crystal & case & method & remark & quadrupole coupling C_Q of ¹⁷O [MHz] & field-gradient asymmetry η \\
\hline
non-crystalline InGaZnO₄ formed by cooling at 3 kelvin per picosecond & O atom (neighbours Ga at 1.84 Å (which has 4 O), Zn at 1.94 Å (4 O), In at 2.14 Å (6 O); 3.08 Å from the defect) at an O vacancy (charge +2; the missing O was bonded to 1 Ga and 2 Zn; nearest metals Ga at 2.0 Å, Zn at 2.1 Å, Zn at 2.7 Å, Ga at 3.1 Å and Ga at 3.1 Å) & HSE06 on r2SCAN geometries & such values missed their lab check; a learned potential made the glass; the structure isn't a minimum in HSE06; includes a lasting rearrangement of the glass & 4.59 & 0.35 \\